Calculated properties

An ordered monolayer of the thiol C4H10S (R-SH → RS* + ½ H2, R = butyl) on bare Cu(100) surface (coverage 5.26 molecules nm⁻², 2 per surface cell) was studied in BEEF-vdW on rev-vdW-DF2 geometries (remark: not checked against measurements), where its surface work function prior to functionalisation equals 4.74 eV. An ordered monolayer of the carboxylic acid C13H26O2 (R-COOH → RCOO* + ½ H2, R = dodecyl) on bare Mo(110) surface (coverage 4.09 molecules nm⁻², 2 per surface cell) was studied in rev-vdW-DF2 (remark: not checked against measurements), where its surface work function prior to functionalisation equals 4.84 eV. An ordered monolayer of the carboxylic acid C12H24O3 (R-COOH → RCOO* + ½ H2, R = 11-hydroxyundecyl) on bare W(110) surface (coverage 3.54 molecules nm⁻², 1 per surface cell) was studied in r2SCAN+rVV10 on rev-vdW-DF2 geometries (remark: not checked against measurements), where its surface work function prior to functionalisation equals 5.02 eV. Within optB88-vdW on rev-vdW-DF2 geometries, an ordered monolayer of the phosphonic acid C8H19O3P (R-PO(OH)2 → RPO3H* + ½ H2, R = octyl) on bare Ag(111) (3.47 molecules per nm², 1 per cell) (remark: not checked against measurements; noisy by about 0.05 eV) is found to have a surface work function prior to functionalisation of 4.82 eV. An ordered monolayer of the sulfonic acid C12H26O3S (R-SO3H → RSO3* + ½ H2, R = dodecyl) on bare Ru(0001) surface (coverage 3.17 molecules nm⁻², 1 per surface cell) was studied in optB88-vdW on rev-vdW-DF2 geometries (remark: not checked against measurements; noisy by about 0.05 eV), where its surface work function prior to functionalisation equals 5.32 eV. An ordered monolayer of the carboxylic acid C13H26O2 (R-COOH → RCOO* + ½ H2, R = dodecyl) on bare Ta(110) surface (coverage 5.21 molecules nm⁻², 2 per surface cell) was studied in BEEF-vdW on rev-vdW-DF2 geometries (remark: not checked against measurements), where its surface work function prior to functionalisation equals 5.01 eV. An ordered monolayer of the carboxylic acid C9H18O2 (R-COOH → RCOO* + ½ H2, R = octyl) on bare Co(0001) (5.44 molecules per nm², 2 per cell) was studied in optB88-vdW on rev-vdW-DF2 geometries (remark: not checked against measurements; noisy by about 0.05 eV), where its surface work function prior to functionalisation equals 5.23 eV. Within optB88-vdW on rev-vdW-DF2 geometries, an ordered monolayer of the thiol C2H6S (R-SH → RS* + ½ H2, R = ethyl) on bare Au(111) surface (coverage 4.58 molecules nm⁻², 1 per surface cell) (remark: not checked against measurements; noisy by about 0.05 eV; without the herringbone reconstruction) is found to have a surface work function prior to functionalisation of 5.46 eV.